Calculated properties

HSE06 on r²SCAN+rVV10 geometries gives wz-GaN:Sr,Ge with 16.7% Sr and 16.7% Ge as percentages of all cation sites (stress-free, one quasi-random Ga32Sr8Ge8N48 cell) (remark: this method missed its lab check) a calculated band gap (counting any defect levels) of 1.81 eV.
HSE06 predicts that a defect pair of a substitutional magnesium impurity at the aluminum site and a substitutional zirconium impurity at the aluminum site in alpha-Al₂O₃ in R3̄c (charge -1, spin 1/2, about C1 symmetry, nucleus: Al with 6 O at 1.80 to 2.00 Å, 3.27 Å from the atom with the most spin) (remark: the isotropic part lacks core polarization) has an isotropic ²⁷Al hyperfine coupling a of 15.6 MHz and an axial ²⁷Al hyperfine coupling b (A∥ = a + 2b) of 0.78 MHz.
ωB97M-V/SMD//B3LYP-D4 gives Si(OH)₃–OSi(OH)₂F in aqueous solution (before any attack on the bond shown by the dash) a Si-O Wiberg bond order (bond to the leaving group) of 0.68, an intrinsic atomic orbital charge on the central Si of 1.98 e, an intrinsic atomic orbital charge on the leaving O of -1.03 e, a HOMO energy of -11.588 eV and a LUMO energy (may be a diffuse state) of 0.460 eV.
LAK on r²SCAN geometries predicts that an O atom (bonded to 3 In and 1 Zn; 2.99 Å from the defect) at two interstitial H from a split H2 (charge 0; as one H on metal and a hydroxyl; the metals nearest to either H are Zn at 1.6 Å, Zn at 2.4 Å, In at 2.5 Å, Zn at 2.6 Å and In at 2.7 Å) in amorphous In-Zn mixed oxide with a molar In-to-Zn ratio of 2:1 (remark: such values missed their lab check; a learned potential made the glass; the sign means little, as η is near 1) has a quadrupole coupling C_Q of ¹⁷O of -1.47 MHz.
r²SCAN + transition-state theory with a kT/h prefactor predicts that a near-interface Si dangling bond backed by three C, SiO₂ on 4H-SiC(112̄0) (0.8 Å into the 4H-SiC from interface 1, total charge 0, reaction: Si-H + H2O → Si-OH + H2) (remark: one path at one site in one model; more than one step, with one saddle converged; the products have a lower arrangement; not checked against measurements) has a log10 of the zero-point-corrected reverse rate per second (at 125 °C) of 8.9 and a log10 of the zero-point-corrected reverse rate per second (at 400 °C) of 10.8.
HSE06 predicts that interstitial H in MgZnSe2 in P-4m2 (an ordered alloy) has a distance from the H atom to its nearest neighbour, Se (charge +1) of 1.48 Å and a distance from the H atom to its nearest neighbour, Zn (charge -1) of 1.76 Å.
PBEsol on r²SCAN geometries gives V solute in TaN in P6̄2m (rich limits set by the pure elements or spontaneous vacancies, ignoring other compounds) (remark: the same calculation in r2SCAN missed its lab check; may not be converged with the cell's size; this route is in doubt) an equilibrium activation energy of diffusion by Ta vacancies, from its most stable site (Ta-rich) of 6.99 eV and an equilibrium activation energy of diffusion by Ta vacancies, from its most stable site (N-rich) of 4.30 eV.
PBEsol at r²SCAN's lattice predicts that interstitial O next to interstitial O in HfZrO4 in Pc (polar orthorhombic phase, Hf and Zr in alternate (001) planes, charge 0, at a 3-fold site of O, C1 symmetry) (remark: the structure may be metastable in r2SCAN) has a bond length O-O (the shortest at the defect) of 1.450 Å and a bond length O-O (the 2nd shortest at the defect) of 1.454 Å.
LC-ωPBE-D3(BJ)/SMD//B3LYP-D4 predicts that the combined attack of H₃PO₄(aq) and H₃O⁺(aq) that cleaves the Si–N bond in silicon nitride modeled as the cluster Si(NHSiH₃)₃-NH₂ (3 further explicit waters, etchant at 1 mol/L, its parts already together, associative path) (remark: this method missed its lab check) has a Gibbs energy of the product complex relative to the separated reactants (25 °C) of -90.7 kJ/mol.
RPBE//rev-vdW-DF2 gives the surface reaction SiH₂Cl₂_ad → SiHCl₂_ad + H_ad on Si-terminated TaSi₂(101̄2) in the presence of 6.5 coadsorbed I per nm² (1.53 nm² cell) (remark: the barrier may be too high, as the path starts above the reactants' lowest state; the layer rearranges into a higher form than its reference, and a lower one may exist; the search may have missed a lower arrangement of the layer) an energy of the transition state relative to the gas-phase reactant of 3.95 eV.
HSE06 on r²SCAN geometries gives an O atom (bonded to 1 Ga and 3 Zn at 1.90 to 2.36 Å) in amorphous Ga-Zn mixed oxide with a molar Ga-to-Zn ratio of 1:5 (defect-free, quenched sample 4) (remark: such values missed their lab check; a learned potential made the glass) a quadrupole coupling C_Q of ¹⁷O of -2.90 MHz.
r2SCAN predicts that an O atom (bonded to 3 Ga at 1.84 to 1.94 Å) in amorphous Ga-Zn oxide (Ga:Zn = 5:1) (defect-free, quenched sample 5) (remark: such values missed their lab check; a learned potential made the glass) has a quadrupole coupling C_Q of ¹⁷O of 5.43 MHz and a field-gradient asymmetry η of 0.41.
RPBE on r²SCAN geometries gives B on Ta's site in amorphous Ru37Ta37N26 (mean over sites) (remark: not checked against measurements; a learned potential made the glass; only 1 site gave a value; sites were chosen for an easy hop of the host's atom) a barrier to hop into a neighbouring Ta vacancy of 0.35 eV.
ωB97X-D3(BJ) gives the reactant complex of the gas-phase abstraction WH2Cp2 + CF3 → WHCp2 + CHF3 (doublet) a W-H distance (bond that the reaction breaks) of 1.70 Å, a W-H Mayer bond order (bond that the reaction breaks) of 0.88, a C-H distance (bond that the reaction forms) of 2.41 Å and a C-H Mayer bond order (bond that the reaction forms) of 0.00.
harmonic transition-state theory on RPBE//rev-vdW-DF2 gives Rh(CH₂CHCH₂)(CO)₂(ads) → Rh(CO)₂(ads) + CH₂CHCH₂(ads) on O-covered Rh(111), initial O coverage 7.9 atoms nm⁻² (1.01 nm² cell) (remark: the layer rearranges into a higher form than its reference, and a lower one may exist; the search may have missed a lower arrangement of the layer; DFT didn't follow the whole path; may be too fast, as any rise to the separated fragments isn't counted) a log10 of the forward rate constant in s⁻¹ (200 °C) of -11.8, a log10 of the forward rate constant in s⁻¹ (300 °C) of -7.6, a log10 of the forward rate constant in s⁻¹ (400 °C) of -4.7 and a log10 of the reaction probability per collision from the gas (300 °C, if the layer doesn't block it) of -26.7.
ωB97M-V/SMD//B3LYP-D4 predicts that the Al–O cleavage reaction Al(OH)₂(H₂O)–OSi(OH)₃ + HF + H₃O⁺ in water (aluminum silicate cluster model) (3 further explicit waters, etchant at 1 mol/L, its parts already together, a path on which the metal first binds the new group) (remark: this method missed its lab check; the change with temperature is unreliable; the metal has fewer neighbors than in many solids, so may react far more easily than its film; the metal may hold too few waters; ωB97M-V's barriers on metals are below measured ones; forms with a further bridge, which can be much lower, were left out) has a Gibbs energy barrier at 80 °C (largest rise from the reactants or any minimum reached first) of 67.7 kJ/mol and a log10 of the Eyring rate per bond in s⁻¹ (80 °C, 1 mol/L of preassociated etchant) of 2.8.
HSE06 predicts that a Ga vacancy near the interface of SiO2 on GaN(1-100) (1.5 Å into the GaN from interface 2, at a site bonded to 4 N) (remark: one site in one model) has a net spin moment (charge state -3) of 0.00 μB and a shortest distance across the vacancy, N-N (charge state -3) of 3.60 Å.
HSE06 ΔSCF on r²SCAN+rVV10 geometries predicts that a surface In atom (bonded to 5 O, and to Cl of the adsorbate; 1.1 Å below the adsorbate-free surface's top heavy atom; one of 3 alike) beside reacted ZrCl4 (split into Cl3Zr (on In and O) and Cl (on In)) on clean In₂O₃(111) (bixbyite, space group Ia-3) (coverage 0.56 per nm²) (remark: its lab check passed, but had no case like this; other products may be lower) has a core-level In 3d5/2 binding-energy shift (relative to the substrate's own line) of 0.47 eV.
PBEsol (partly with r²SCAN force constants) + T-matrix and Boltzmann transport gives a substitutional chromium impurity at the zinc site in ZnO (charge +2, 2 unpaired electrons, no free-carrier scattering, 1e20 defects/cm³) (remark: the same calculation in r2SCAN missed its lab check on dopants that give free carriers; the defect's scattering is probably a little low; leaves out scattering by the defect's spin or reorientation; the longest shear waves are probably too slow) a mean phonon-defect scattering rate (0.5 THz) of 0.019 ns⁻¹ and a mean phonon-defect scattering rate (1 THz) of 0.26 ns⁻¹.
transition-state theory on HSE06-D3(BJ) on r²SCAN+rVV10 geometries gives one S atom on free-standing graphene with a single C vacancy whose 3 rim atoms are replaced by N (remark: not checked against measurements; bonds of the sheet break open; the atom probably desorbs more easily than it passes; rough, by a factor of ten or more; no tunnelling) a log10 of the rate of crossing the barrier through the sheet in s⁻¹ (from where it lands, 25 °C) of -42.9 and a log10 of the rate of crossing the barrier through the sheet in s⁻¹ (from where it lands, 400 °C) of -11.9.
r²SCAN+rVV10 gives a loss peak (mostly the O-H stretch of hydrogen-bonded OH bonded to Ga and In; the higher in wavenumber of 2 such) in the infrared difference spectrum (after less before, reacting groups only, field normal to the surface, 20 cm-1 line width) of the step O-H* + O-SiH2(NEt2)* → (O)2SiH2* + HNEt2 (earlier: SiH2(NEt2)2 binds at O-H and loses NEt2 as HNEt2) on a-InGaZnO₄ terminated by OH at an areal density of 6.9 nm⁻² (1.2 nm² cell) (remark: such values missed their lab check in r2SCAN+rVV10; one small patch, and a learned potential made the glass; the product may have lower forms) a harmonic wavenumber of 3412 cm-1.
HSE06 gives a defect pair of a substitutional magnesium impurity at the zirconium site and a substitutional titanium impurity at the zirconium site in monoclinic ZrO₂ in P2₁/c (charge -1, spin 1/2, about C1 symmetry, nucleus: O with 1 Mg at 2.17 Å and 2 Zr at 2.21 to 2.26 Å, with the most spin) (remark: this charge is never the stable one) a principal ¹⁷O hyperfine value (smallest in size) of 82.3 MHz, a principal ¹⁷O hyperfine value (middle in size) of 83.0 MHz, a principal ¹⁷O hyperfine value (largest in size) of -298 MHz and a core-polarization part of the isotropic ¹⁷O hyperfine coupling of 108 MHz.
ωB97M-V/SMD//B3LYP-D4 gives TS-1 of the aqueous hydrolytic cleavage of the Si–N bond of Si(NH₂)₃–NH₂ (cluster representing Si3N4) by water (1 further explicit water, in pure water, associative path; at this point: Si-O forms and 2 H transfers) a Si-N Wiberg bond order (bond to the leaving group) of 0.50, an intrinsic atomic orbital charge on the central Si of 1.72 e, an intrinsic atomic orbital charge on the leaving N of -0.80 e and a Si-O Wiberg bond order (forming bond) of 0.23.
r²SCAN+rVV10 gives the band of the O-H stretch of hydrogen-bonded OH bonded to Si (the 3rd highest in wavenumber of 3 such; one mode per cell) at the reacting site after the step O-H* + HfCl4 → O-HfCl3* + HCl on (0001)-oriented SiC (4H polytype) with one OH bonded to each uppermost silicon atom (1.0 nm² cell) (remark: an idealized termination; the product may have lower forms; rough for a hydrogen-bonded group) an anharmonic wavenumber (Morse estimate) of 3170 cm-1.
harmonic transition-state theory on RPBE//rev-vdW-DF2 predicts that the reaction Al(hfac)Cl2* → Al(hfac)Cl* + Cl* on Al/Cu-terminated η2-CuAl(001) (axes b < c < a) (hfac: hexafluoroacetylacetonate) has a log10 of the forward rate constant in s⁻¹ (200 °C) of 12.0, a log10 of the forward rate constant in s⁻¹ (300 °C) of 12.1, a log10 of the forward rate constant in s⁻¹ (400 °C) of 12.2, a log10 of the backward rate constant in s⁻¹ (300 °C, per site at unit coverages) of 7.8 and a log10 of the reaction probability per collision from the gas (300 °C) of 0.0.
binary-encounter-Bethe (BEB) theory on G0W0 levels//ωB97X-D3(BJ) predicts that gaseous ZnCl(StBu) (name: (tert-butanethiolato)chlorozinc) (remark: this method missed its lab check) has a peak total electron-impact ionization cross section of 21.4 Å².
r²SCAN+rVV10 predicts that the reaction Ga(CH3)2* + H* → GaCH3* + CH4(g) (elimination from an adsorbed fragment; the group's CH3 leaves with the other site's H) at neighbouring atoms of two dimers in one row (Ge-Ga(CH3)2 and Ge-H) on otherwise H-covered Si(001)-2×1 (2.36 nm² cell) (remark: its k-points omit Γ, so the gap may be too wide) has a highest occupied level of the slab (before the step, relative to vacuum) of -5.20 eV, a lowest unoccupied level of the slab (before the step, relative to vacuum) of -3.21 eV and a highest occupied level of the slab (after the step, with any gaseous product gone, relative to vacuum) of -5.22 eV.
HSE06-D3(BJ)//r²SCAN+rVV10 with a CCSD(T) cluster correction gives the reaction O-Sn(OMe)3* + NH3 → O-Sn(NH2)(OMe)2* + MeOH (co-reactant's ligand exchange; following O-H* + Sn(OMe)4 → O-Sn(OMe)3* + MeOH; the grafted Sn is bonded to one O and one OH of the surface) on low-cristobalite SiO₂(101) carrying 4.9 single (Q³) SiOH groups per 100 Å² (1.63 nm² cell) (remark: r2SCAN+rVV10 missed its lab check on barriers) an activation barrier (from the adsorbed state) of 0.76 eV, a transition-state energy (relative to the separated reactants) of -0.32 eV, a reverse barrier (from the adsorbed products) of 0.13 eV and an overall barrier (largest rise from any state to a later one, desorption included) of 1.50 eV.
rev-vdW-DF2 predicts that an ordered monolayer of the phosphonic acid C8H19O3P (R-PO(OH)2 → RPO3H* + ½ H2, R = octyl) on bare CoSi2(111), ending in a Si-Co-Si trilayer (remark: this kind of calculation missed its lab check; at one density or more, a packing that reacted further is lower, so the layer may not last; at one density or more, a proton has passed between the heads, so the equation gives their average form; at one density or more, includes a rearrangement of the surface) has a packing density with the lowest energy per molecule (out of 3.28 and 4.1) of 4.10 molecules/nm².
r2SCAN predicts that Ge at the (112̄1)[11̄00] symmetric tilt grain boundary of hcp Ru (substituting on the most open Ru site, one solute atom per 0.84 nm²) (remark: this method missed its lab check) has a segregation energy from a substitutional site in bulk Ru (negative if bound) of -0.67 eV.
PBEsol on rescaled r²SCAN geometries gives a free-standing (011̄2) slab, 0.85 nm thick, of Al₃Pt₂ in P3̄m1 (12 atomic layers, 300 K, current along [2-1-10]) (remark: not checked against measurements) a ballistic conductance per width of 6.08 G₀/nm, a ballistic conductance per cross-sectional area of 0.558 ×10¹⁵ S/m², a ratio to the bulk's ballistic conductance per area of 1.15 and a ratio to the bulk's conductivity (at the same constant relaxation time) of 0.752.
PBEsol on r²SCAN geometries predicts that rhenium diffusion via vacancies in IrO₂ in P4₂/mnm (on Ir's site, paired with a vacancy of Ir, rich limits set by the pure elements or spontaneous vacancies, ignoring other compounds) (remark: the same calculation in r2SCAN missed its lab check; a lower path may be missing; diffusion in real samples may be far faster) has an activation energy of diffusion with equilibrium vacancies (Ir-rich) of 6.90 eV and an activation energy of diffusion with equilibrium vacancies (O-rich) of 4.25 eV.